Computed values

With PBEsol, we obtain for cubic GaN [F-43m] (tensile axis ∥ [110], all other σ_ij = 0) (remark: the same calculation in r2SCAN missed its lab check) an ideal tensile strength (first peak of the true stress) of 32.6 GPa. Calculations on Sc segregated to a substitutional site at the Σ5 (310)[001] STGB in fcc Cu (40-site bicrystal (narrowest width 3.6 Å, GBs 12 Å apart) with one Sc per 0.20 nm² of GB, stretched normal to the GB plane at 0 K with the lateral cell vectors frozen) with r2SCAN (remark: not checked against measurements; usually a few % past an instability) yield an ideal tensile strength (the highest normal stress) of 18.7 GPa. With RPBE, we obtain for hexagonal WC [P-6m2] (structure type WC, tensile axis ∥ [10-11], other σ_ij = 0) (remark: the same calculation in r2SCAN missed its lab check) an ideal tensile strength (first peak of the true stress) of 43.8 GPa. With PBEsol, we obtain for ordered Os-for-Mo substitution (1 per 16 Mo sites) in Mo [Im-3m] (charge-neutral Mo15Os cell with Pm-3m symmetry, uniaxial tensile loading along [100], all other stress components relaxed to zero) (remark: not checked against measurements; earlier instabilities weren't tested) an ideal tensile strength (first peak of the true stress) of 26.3 GPa, an engineering tensile strain at the peak stress of 11.2 % and a change in the ideal tensile strength from the pure host's of -12.6 %. With PBEsol, we obtain for cubic AlFe [Pm-3m] (tensile axis ∥ [111], all other σ_ij = 0) (remark: the same calculation in r2SCAN missed its lab check; in r2SCAN an instability sets in before the peak) an ideal tensile strength (first peak of the true stress) of 30.0 GPa. With r2SCAN, we obtain for TiAl3 [I4/mmm] (D022 structure, in tension along [001], other stresses relaxed) (remark: this method missed its lab check; in r2SCAN an instability sets in before the peak) an ideal tensile strength (first peak of the true stress) of 27.6 GPa and a ratio of the ideal strength to the Young's modulus of 0.124. With RPBE, we obtain for Ni3Al [Pm-3m] (L12 structure, in tension along [110], other stresses relaxed) (remark: the same calculation in PBEsol missed its lab check) an ideal tensile strength (first peak of the true stress) of 9.12 GPa. Calculations on ordered Cu-for-Ti substitution (1 per 8 Ti sites) in TiN [Fm-3m] (Ti7CuN8 (R3m), uncharged cell, stretched in the [100] direction with all other strains free to relax) with PBEsol (remark: not checked against measurements; the cell distorts with no load, and only one orientation of that was followed; earlier instabilities weren't tested; the pure host has one before its peak) yield an ideal tensile strength (first peak of the true stress) of 21.1 GPa, an engineering tensile strain at the peak stress of 10 % and a change in the ideal tensile strength from the pure host's of -40.6 %. With r2SCAN, we obtain for Ga occupying Al lattice sites at the Σ7 (321)[-111] symmetric tilt grain boundary in fcc Al (52-site bicrystal (narrowest width 4.9 Å, GBs 14 Å apart) with one Ga per 0.30 nm² of GB, stretched normal to the GB plane at 0 K with the lateral cell vectors frozen) (remark: not checked against measurements; a rearranged structure's, as its atoms slid first; usually a few % past an instability) an ideal tensile strength (the highest normal stress) of 9.1 GPa. Calculations on cubic CdSe [F-43m] (tensile axis ∥ [111], all other σ_ij = 0) with RPBE (remark: the same calculation in r2SCAN missed its lab check) yield an ideal tensile strength (first peak of the true stress) of 5.36 GPa.